Simulation summary

one adsorbed Cl atom on an Rh(100) substrate by r²SCAN+rVV10 (remark: the program warned about an electronic state) -> nearest-neighbour distance to Rh at the saddle point for the most facile hop 2.35 Å, z_TS − z_top(clean) for the lowest-barrier hop 1.95 Å, atoms-in-molecules (AIM) charge at the saddle point of the minimum-barrier hop -0.44 e, absolute value of the Hirshfeld-projected spin moment on the adatom, easiest-hop TS 0.00 Bohr magnetons